Computed values

Task: estimate the HSE06+D3 result for Ca2PbI6 (space group P-31m).
Answer: volume per atom 43 A^3/atom

Task: estimate the HSE06 result for the (10-10) surface of Y3RuAl3Sn2 (space group P-62m) (6.2 Å film) (remark: doubtful: it includes the strain energy of another functional's geometry).
Answer: surface energy per unit area 1.2 J/m^2

Task: estimate the PBEsol result for an Al_Ni center in Pd6NiCu (space group P4/mmm, tetragonal) (1 in every 4 substituted).
Answer: energy of substitution -2.8 eV

Task: estimate the r2SCAN+D3(BJ) result for a (010)-oriented surface of YHOSe (space group P21/m, monoclinic) (t_film = 17.8 Å).
Answer: calculated band gap 2.7 eV

Task: estimate the r2SCAN result for the (110) surface of Zn2SnSiN4 (space group Pmn21) (8.4 Å film).
Answer: valence band maximum below the vacuum level 4.8 eV

Q: What does r2SCAN give for a (010)-oriented surface of SrSO3 (space group P21/m, monoclinic) (t_film = 10.5 Å)?
A: The surface energy per unit area is 0.7 J/m^2.

Q: What does HISS give for the (110) surface of Ca3CuN2O (space group P4/mmm) (4.9 Å film)?
A: The calculated band gap is 0.0 eV.

Q: What does r2SCAN give for a (100)-oriented surface of Ti8In (space group I4/mmm, tetragonal) (t_film = 4.4 Å)?
A: The surface energy per unit area is 2.2 J/m^2.

Q: What does rVV10 give for a freestanding sheet of ThBrCl (space group P21/m, monoclinic) (2-layer)?
A: The density of states within about 0.2 eV of the Fermi energy is 0.499 states/eV per atom.

Task: estimate the r2SCAN result for Cd substituting for Ca in CaSc2Pt3 (space group P4/mmm) (1 in 4).
Answer: unit-cell edge length a 3.272 Å, c-axis lattice parameter 10.36 Å, mean dopant–neighbour distance over the 14 closest atoms 3.170 Å and change in average atomic volume -1.557 %

Task: estimate the r2SCAN result for a Zr_Hf center in HfNbAu (space group P4/nmm, tetragonal) (1 in every 8 substituted).
Answer: density of states within about 0.4 eV of the Fermi energy 0.742 states/eV per atom

Q: What does r2SCAN+SOC give for a W_Y center in AlB2-type YB2 (1 in every 18 substituted)?
A: The density of states within about 0.4 eV of the Fermi energy is 0.268 states/eV per atom.